Compound  Space group  Case  Functional  Remark  Result
La$_{3}$AuCu$_{2}$ intermetallic  #123  fixed La$_{3}$AuZn$_{2}$ cell  DFT-r2SCAN  doubtful  N(E) within ~0.2 eV of E$_{F}$ 0.773 states/eV per atom
YPb$_{2}$ intermetallic  #63  +1.5% equibiaxial strain in (100)  vdW-DF3-opt2  doubtful  N(E) within ~0.2 eV of E$_{F}$ 0.496 states/eV per atom
CHfN$_{3}$Ta$_{3}$  #221  -  DFT-HSE06  -  N(E) within ~0.2 eV of E$_{F}$ 0.376 states/eV per atom; G$_{VRH}$ 169.0 GPa; Hill-averaged Young's modulus 435.1 GPa; elastic constant C$_{11}$ 688.0 GPa; elastic constant C$_{12}$ 167.1 GPa; elastic constant C$_{44}$ 125.7 GPa
Ti$_{4}$TaCo$_{3}$ intermetallic  #123  +1.6% axial strain in the [110] direction  rMS-RPBEl  -  N(E) within ~0.2 eV of E$_{F}$ 0.989 states/eV per atom; strain-induced change in total energy 1.514 meV per atom; σ (uniaxial, tension positive) 2.581 GPa
ZrNbMo$_{4}$ intermetallic  #164  fixed WNbMo$_{4}$ cell  DFT-HSE06  -  N(E) within ~0.2 eV of E$_{F}$ 0.556 states/eV per atom
Nb$_{5}$Cr intermetallic  #65  at a pressure of 15 GPa  DFT-PBEsol  -  N(E) within ~0.2 eV of E$_{F}$ 1.177 states/eV per atom
VRu intermetallic  #65  -  DFT-HSE06  -  N(E) within ~0.2 eV of E$_{F}$ 0.847 states/eV per atom; Fermi velocity averaged over the Fermi surface 3.718 10⁵ m/s
HfPd intermetallic  #11  -  optB86b-vdW  -  N(E) within ~0.2 eV of E$_{F}$ 0.656 states/eV per atom; Fermi velocity averaged over the Fermi surface 3.003 10⁵ m/s